## diffusion of the pair of substitutional Ge and a vacancy on Al sites along the Σ5 (210)[001] symmetric tilt grain boundary in L12 Al3Sc
r2SCAN meta-GGA results
remark: not checked against measurements
defect segregation energy with respect to bulk Al3Sc (negative = bound): -1.26 eV